titanium diselenide (TiSe2), 2D form, untwisted bilayer, Se over a subsurface Se site of the other layer | rev-vdW-DF2 | calculated band gap 0.00 eV